Calculated properties

Compound	Symmetry	Case	Method	Remark	Result
GeSi₂	I4̄m2, no. 119	(001) biaxial strain, ε = -1%	MACE-MPA-0 (machine-learned potential)	-	lowest zone-centre optic mode frequency (negative when imaginary) 105.6 cm-1
K2PtBr4	P4/mmm	-	DFT (PBEsol)	-	lowest zone-centre optic mode frequency (negative when imaginary) 48.60 cm-1
beta1-Ni₃Si	-	-	DFT (PBEsol)	-	lowest zone-centre optic mode frequency (negative when imaginary) 209.4 cm-1
cuprite Cu₂O	-	(110) biaxial strain, ε = -1.2%	DFT (PBEsol)	-	lowest zone-centre optic mode frequency (negative when imaginary) 60.25 cm-1
AuLi₃	Fm3̄m, no. 225	-	PET-MAD-S 1.6 (machine-learned potential)	-	lowest zone-centre optic mode frequency (negative when imaginary) 171.2 cm-1
ZnMg₃O₄	C2/m, no. 12	-	DFT (PBEsol)	-	lowest zone-centre optic mode frequency (negative when imaginary) 152.5 cm-1; one-third of the trace of the high-frequency dielectric tensor 3.595; polarization-averaged long-wavelength refractive index 1.896
SrY2Si2	P4mm	-	PET-OMat-S (machine-learned potential)	-	lowest zone-centre optic mode frequency (negative when imaginary) 36.49 cm-1
PbO	-	free-standing 2D crystal	r2SCAN meta-GGA	-	lowest zone-centre optic mode frequency (negative when imaginary) 57.86 cm-1
KSnF3	Pm-3m	-	PET-OMat-S (machine-learned potential)	-	lowest zone-centre optic mode frequency (negative when imaginary) -151.3 cm-1
ZrHfO₄	P4̄m2, no. 115	ε_[001] = +1%, uniaxial	DFT (PBE)	-	lowest zone-centre optic mode frequency (negative when imaginary) 46.42 cm-1; one-third of the trace of the high-frequency dielectric tensor 5.233; polarization-averaged long-wavelength refractive index 2.288; Δn (n_e − n_o) -0.137
Sn₃TiS₄Se₄	P3m1, no. 156	-	PET-OMAD-S+D3(BJ) (machine-learned potential)	-	lowest zone-centre optic mode frequency (negative when imaginary) 20.63 cm-1
SnO	-	free-standing 2D crystal, +1% in-plane biaxial strain	DFT (PBE)	doubtful: the differences between the cells may be largely numerical noise or rounding	lowest zone-centre optic mode frequency (negative when imaginary) 87.74 cm-1
greenockite (CdS)	-	under 3 GPa pressure	DFT (PBEsol)	-	lowest zone-centre optic mode frequency (negative when imaginary) 33.63 cm-1
FeLiC₂O₆	R32, no. 155	-	PET-OMat-S (machine-learned potential)	-	lowest zone-centre optic mode frequency (negative when imaginary) 64.33 cm-1
TiSi2O6	C2	-	DFT (PBE)	-	lowest zone-centre optic mode frequency (negative when imaginary) 71.94 cm-1; one-third of the trace of the high-frequency dielectric tensor 2.829
ZrLi₂N₂	P3̄m1, no. 164	ε_[112̄0] = -1.5%, uniaxial	DFT (PBEsol)	-	lowest zone-centre optic mode frequency (negative when imaginary) 209.5 cm-1; one-third of the trace of the high-frequency dielectric tensor 7.752